Computed values

transition-state theory on rev-vdW-DF2//r2SCAN+rVV10 run on clean (100)-oriented TiN surface, reaction [C2H5O]* + HfCl4 → Cl* + [C2H5O]HfCl3 at a full inhibitor layer of ethanol (bound by EtOH → C2H5O* + ½ H2; 6.7 per nm²), less one molecule per cell,, 1.78 nm² cell, gas at 10 Pa (remark: not checked against measurements; from a constrained structure, not a true saddle; the constraint may raise the top; the products lie above the transition state; with estimated vibrations) finished: log10 of the surface reaction rate constant relative to the adsorbed state, k in s⁻¹, T = 250 °C = 7.0
transition-state theory on rev-vdW-DF2//r2SCAN+rVV10 run on monoclinic HfO2(-111) hydroxylated to 2.3 OH/nm² at terminal sites and 2.3 OH/nm² at bridging sites, reaction OH* + BuSH → SBu* + H2O (BuSH = butanethiol), 1.31 nm² cell, gas at 10 Pa (remark: this method missed its lab check on sticking probabilities; a lower path may exist; with estimated vibrations) finished: log10 of the surface reaction rate constant relative to the adsorbed state, k in s⁻¹, T = 250 °C = 10.0
transition-state theory on rev-vdW-DF2//r2SCAN+rVV10 run on methylated amorphous SiO2 (a model of SiOCH), with 2.8 Si-CH3 and 1.4 OH per nm², carrying the product of O-H* + CoCp(CO)2 → O-Co(CO)2* + CpH, reaction Co(CO)2* + H2 → CoH(CO)2* + H* (with that H on an atom that held the fragment), 1.45 nm² cell, gas at 10 Pa (remark: not checked against measurements; one patch of a glass that a learned potential made; the slab may have a lower form; with estimated vibrations) finished: log10 of the surface reaction rate constant relative to the adsorbed state, k in s⁻¹, T = 250 °C = 8.8
transition-state theory on rev-vdW-DF2//r2SCAN+rVV10 run on bare copper(100), reaction MoCl5 → MoCl4* + Cl* at a full inhibitor layer of butanethiol (bound by BuSH → C4H9S* + ½ H2; 5.9 per nm²), less one molecule per cell,, 1.01 nm² cell, gas at 10 Pa (remark: not checked against measurements; an inhibitor lifts off the surface, over an unknown barrier; from a constrained structure, not a true saddle; includes a rearrangement of the surface; the adsorbed precursor is ionized, so this holds only at about one per cell; the inhibitors move aside, over an unknown barrier; the reference layer relaxed to a lower form; the top may be a constrained point on the way into the layer; with estimated vibrations) finished: log10 of the surface reaction rate constant relative to the adsorbed state, k in s⁻¹, T = 400 °C = -0.5
transition-state theory on optB88-vdW//r2SCAN+rVV10 run on bare ruthenium(0001), reaction [C4H10Si]* + Ru(tmm)(CO)3 → [C4H10Si]Ru(tmm)(CO)2* + CO (Ru(tmm)(CO)3 = tricarbonyl(trimethylenemethane)ruthenium) at a full inhibitor layer of butylsilane (bound by SiH3(nBu) → SiC4H10* + H2; 6.3 per nm²), less one molecule per cell,, 1.57 nm² cell, gas at 10 Pa (remark: not checked against measurements; a structure isn't fully relaxed; from a constrained structure, not a true saddle; the reference layer relaxed to a lower form; with estimated vibrations) finished: log10 of the surface reaction rate constant relative to the adsorbed state, k in s⁻¹, T = 250 °C = -52.7
transition-state theory on rev-vdW-DF2//r2SCAN+rVV10 run on bare W(110), reaction MoO2(acac)2 → MoO(acac)2* + O* (MoO2(acac)2 = bis(acetylacetonato)dioxomolybdenum) at a full inhibitor layer of acetic acid (bound by AcOH → C2H3O2* + ½ H2; 7.4 per nm²), 1.48 nm² cell, gas at 10 Pa (remark: not checked against measurements; from a constrained structure, not a true saddle; the inhibitors move aside, over an unknown barrier; with estimated vibrations) finished: log10 of the surface reaction rate constant relative to the adsorbed state, k in s⁻¹, T = 250 °C = -36.5
transition-state theory on rev-vdW-DF2//r2SCAN+rVV10 run on OH-covered wurtzite CoO(0001) (5.7 bridging OH/nm²) as a model for the native oxide on Co, reaction HfCl4 → HfCl3* + Cl* at a full inhibitor layer of butanethiol (bound by BuSH + OH* → C4H9S* + H2O; 5.7 per nm²), less one molecule per cell,, 1.40 nm² cell, gas at 10 Pa (remark: not checked against measurements; from a constrained structure, not a true saddle; the top may be a constrained point on the way into the layer; the top of the way in, as none of the reaction's own was located; this method nearly closes the oxide's gap; with estimated vibrations) finished: log10 of the surface reaction rate constant relative to the adsorbed state, k in s⁻¹, T = 250 °C = 0.6
transition-state theory on rev-vdW-DF2//r2SCAN+rVV10 run on amorphous Si3N4 with surface densities of 4.3 NH2 and 4.3 NH per nm², reaction N-[C6H12BO2]* + Hf(NMe2)4 → N-Hf(NMe2)3* + [C6H12BO2]NMe2 (Hf(NMe2)4 = tetrakis(dimethylamido)hafnium) at a full inhibitor layer of pinacolborane (bound by HBpin + H* → BC6H12O2* + H2; 1.7 per nm²), less one molecule per cell,, 1.16 nm² cell, gas at 10 Pa (remark: not checked against measurements; crowded by its periodic images; its edge-sharing tetrahedra may be unusually reactive; one patch of a glass that a learned potential made; the slab has a lower form; with estimated vibrations) finished: log10 of the surface reaction rate constant relative to the adsorbed state, k in s⁻¹, T = 250 °C = -9.9
transition-state theory on rev-vdW-DF2//r2SCAN+rVV10 run on bare molybdenum(110), reaction Mo(cht)(CO)3 → Mo(cht)(CO)2* + CO* (Mo(cht)(CO)3 = tricarbonyl(cycloheptatriene)molybdenum) at a full inhibitor layer of bis(dimethylamino)dimethylsilane (bound by SiMe2(NMe2)2 → SiC6H17N2* + ½ H2; 2.0 per nm²), 1.54 nm² cell, gas at 10 Pa (remark: not checked against measurements; from a constrained structure, not a true saddle; the inhibitors move aside, over an unknown barrier; the rate leaves out the wait in a deeper state, so may be far too fast; the top may be a constrained point on the way into the layer; with estimated vibrations) finished: log10 of the surface reaction rate constant relative to the adsorbed state, k in s⁻¹, T = 250 °C = 0.5
transition-state theory on optB88-vdW//r2SCAN+rVV10 run on (0001) facet of hexagonal La2O3 bearing 10.0 hydroxyl (OH) groups per square nanometer, reaction MoCl5 → MoCl4* + Cl* at a full inhibitor layer of aniline (bound by aniline + OH* → C6H6N* + H2O; 3.3 per nm²), 1.20 nm² cell, gas at 10 Pa (remark: not checked against measurements; a higher saddle may lie on the way; an unconfirmed saddle; other bonds change too; the adsorbed precursor is ionized, so this holds only at about one per cell; the inhibitors move aside, over an unknown barrier; the slab has a lower form; the surface has many forms, and lower ones may exist; with estimated vibrations) finished: log10 of the surface reaction rate constant relative to the adsorbed state, k in s⁻¹, T = 400 °C = 5.1
transition-state theory on optB88-vdW//r2SCAN+rVV10 run on native oxide of molybdenum, modeled as amorphous MoO3 with 4.1 OH per nm², reaction O-H* + Ru(tmm)(CO)3 → O-Ru(CO)3(tmm·H)* (Ru(tmm)(CO)3 = tricarbonyl(trimethylenemethane)ruthenium) at a full inhibitor layer of aniline (bound by aniline + OH* → C6H6N* + H2O; 2.7 per nm²), 1.46 nm² cell, gas at 10 Pa (remark: not checked against measurements; a surface atom is drawn up, over an unknown barrier; from a constrained structure, not a true saddle; one patch of a glass that a learned potential made; with estimated vibrations) finished: log10 of the surface reaction rate constant relative to the adsorbed state, k in s⁻¹, T = 250 °C = 0.7
transition-state theory on HSE06-D3(BJ)//r2SCAN+rVV10 run on Si0.5Ge0.5(100) with Si-OH and Ge-H on every dimer, zigzagging between the two sides of the row, reaction O-[C3H9Si]* + Hf(NMe2)4 → O-Hf(NMe2)3* + [C3H9Si]NMe2 (Hf(NMe2)4 = tetrakis(dimethylamido)hafnium) at a full inhibitor layer of (dimethylamino)trimethylsilane (bound by SiMe3(NMe2) + H* → SiC3H9* + C2H7N; 3.3 per nm²), less one molecule per cell,, 1.22 nm² cell, gas at 10 Pa (remark: not checked against measurements; from a constrained structure, not a true saddle; one random arrangement of the alloy; with estimated vibrations) finished: log10 of the surface reaction rate constant relative to the adsorbed state, k in s⁻¹, T = 250 °C = -15.3
transition-state theory on optB88-vdW//r2SCAN+rVV10 run on amorphous Al2O3 with 7.2 OH/nm², reaction O-[C3H9Si]* + WOCl4 → O-WCl4(O[C3H9Si])* at a full inhibitor layer of (dimethylamino)trimethylsilane (bound by SiMe3(NMe2) + H* → SiC3H9* + C2H7N; 2.7 per nm²), 1.11 nm² cell, gas at 10 Pa (remark: not checked against measurements; one patch of a glass that a learned potential made; the slab has a lower form; with estimated vibrations) finished: log10 of the surface reaction rate constant relative to the adsorbed state, k in s⁻¹, T = 400 °C = 0.3
transition-state theory on rev-vdW-DF2//r2SCAN+rVV10 run on silicon (100) surface, 2×1 dimer reconstruction, with one chlorine atom on each dimer atom, reaction Cl* + Si3H8 → SiH3* + SiH2(SiH3)Cl, 1.18 nm² cell, gas at 10 Pa (remark: this method missed its lab check on sticking probabilities; a higher saddle may lie on the way; a lower path may exist; other bonds change too; the saddle covers only part of the step) finished: log10 of the surface reaction rate constant relative to the adsorbed state, k in s⁻¹, T = 250 °C = -4.9
transition-state theory on optB88-vdW//r2SCAN+rVV10 run on bare rhodium(111), reaction MoCl5 → MoCl4* + Cl* at a full inhibitor layer of butanethiol (bound by BuSH → C4H9S* + ½ H2; 7.0 per nm²), 0.99 nm² cell, gas at 10 Pa (remark: not checked against measurements; a structure isn't fully relaxed; a surface atom is drawn up, over an unknown barrier; from a constrained structure, not a true saddle; its electronic state is in doubt; r2SCAN+rVV10's magnetism here may be an artefact; the adsorbed precursor is ionized, so this holds only at about one per cell; with estimated vibrations) finished: log10 of the surface reaction rate constant relative to the adsorbed state, k in s⁻¹, T = 400 °C = -23.7
transition-state theory on optB88-vdW//r2SCAN+rVV10 run on hydroxylated m-ZrO2(-111) with 4.5 bridging OH/nm², reaction MoCl5 → MoCl4* + Cl* at a full inhibitor layer of acetylacetone (enol) (bound by Hacac + OH* → C5H7O2* + H2O; 3.0 per nm²), 1.33 nm² cell, gas at 10 Pa (remark: not checked against measurements; from a constrained structure, not a true saddle; the adsorbed precursor is ionized, so this holds only at about one per cell; the inhibitors move aside, over an unknown barrier; the top may be a constrained point on the way into the layer; with estimated vibrations) finished: log10 of the surface reaction rate constant relative to the adsorbed state, k in s⁻¹, T = 400 °C = -1.1